First-principles data

TASK gives a Si dangling bond (backed by two Si and one Ge) near the interface of HfO2/SiO2 on Si0.5Ge0.5(001) strained to Si (0.6 Å into the Si0.5Ge0.5 from interface 1, the upper (001) face of Si0.5Ge0.5 against SiO2) (remark: one site in one model; shallow levels aren't counted) a charge state with minimum formation energy at the Si₀.₅Ge₀.₅ VBM of 0.00 e and a charge state with the lowest formation energy for E_F at the CBM of Si₀.₅Ge₀.₅ of -1 e.

HISS predicts that a Ge vacancy near the interface of pseudomorphic Si0.5Ge0.5 on Si(001) (2.1 Å into the Si0.5Ge0.5 from interface 1, at a site bonded to 2 Ge + 2 Si) (remark: one site in one model; shallow levels aren't counted) has a charge state with minimum formation energy at the Si₀.₅Ge₀.₅ VBM of 0.00 e and a charge state with the lowest formation energy for E_F at the CBM of Si₀.₅Ge₀.₅ of -2 e.

HSE predicts that the H interstitial at the SiO₂/Si₀.₅Ge₀.₅(001) interface (Si₀.₅Ge₀.₅ strained to Si) (site in a-SiO₂ at 1.8 Å from interface no. 1, coordinated by 1 Si in the +1 state and by 1 Si in the -1 state) (remark: one site in one model; shallow levels aren't counted) has a charge state with minimum formation energy at the Si₀.₅Ge₀.₅ VBM of 0.00 e and a charge state with the lowest formation energy for E_F at the CBM of Si₀.₅Ge₀.₅ of -1 e.